tetragonal ordered AlSb₀.₅As₀.₅ in P-4m2, no. 115, F replacing Sb (FSb), ordered structure, atoms exchanged with the bulk elements / r²SCAN+rVV10 with HSE06 band edges (remark: not checked against measurements) / formation energy for EF in the middle of the band gap -2.65 eV / thermodynamically stable charge state at EF = E_VBM + Eg/2 0.00 e
monoclinic HfO₂, W–Ba complex (WHf–BaHf), charge -1, spin 1/2, about C1 symmetry, nucleus: Ba with 8 O at 2.36 to 3.36 Å, part of the defect, 3.69 Å from the atom with the most spin / r²SCAN on HSE06 geometries (remark: the isotropic part lacks core polarization) / isotropic ¹³⁷Ba hyperfine coupling a -3.12 MHz / anisotropic ¹³⁷Ba hyperfine parameter b (A∥ = a + 2b) -0.89 MHz